1. CH3CH2I adsorbed on Ru(0001) precovered with 2.9 PF3 per nm², 1.02 nm² cell: rev-vdW-DF2 nearest-neighbour I_ads–Ru_surf distance 2.70 Å, carbon–hydrogen bond length in the adsorbate 1.10 Å, d_C–C of the adsorbed species 1.50 Å, carbon–iodine bond length in the adsorbate 2.26 Å